DFT results

We ran r2SCAN+rVV10 on initially bare monoclinic HfO2(-111), after replacing 3.1 O per nm² by 2 F each (1.31 nm² cell) and found that its Q_Bader (mean, before modification) of surface Hf that ends up bonded to 1 added F is 2.69 e, its mean Bader charge of surface Hf bonded to 1 added F, after modification is 2.74 e, its mean d(Hf–O) of intact back bonds, pre-modification, surface Hf receiving 1 added F is 2.165 Å and its final mean length of surviving Hf–O back bonds at surface Hf coordinated by 1 added F is 2.146 Å.